First-principles data

Ta3Sb (Pm-3n); LAK (remark: doubtful: the average over energy may be far from the value at the Fermi level itself, and can even change the other way); density of states within about 0.2 eV of the Fermi level: 0.333 states/eV per atom
Co4Ni3Pt (P2/m); SCAN+rVV10; density of states within about 0.2 eV of the Fermi level: 0.805 states/eV per atom; spin polarisation near the Fermi level: -62.70 %; largest spin moment on one atom: 1.981 μB